| formula | system | functional | remark | log10 of the uptake rate ratio of Mo(110) to HfO₂ at 250 °C | log10 of the uptake rate ratio of Mo(110) to HfO₂ at 400 °C | log10 of the uptake rate ratio of Mo(110) to HfO₂ at 550 °C |
|---|---|---|---|---|---|---|
| bare Mo(110) versus amorphous HfO2 with 6.7 OH per nm² | initial uptake of MoO2Cl2 after the inhibitor pyridine (100 Pa; a full layer wherever it stays), precursor at 10 Pa | transition-state theory on rev-vdW-DF2//r²SCAN+rVV10 (no better than guessing on published processes) | this method missed its lab check on sticking probabilities; first steps on ideal surfaces, not a film's selectivity; one patch of a glass that a learned potential made; this approach missed its lab check on selectivity; uptake on Mo(110) is rough | -2.4 | -2.9 | -2.8 |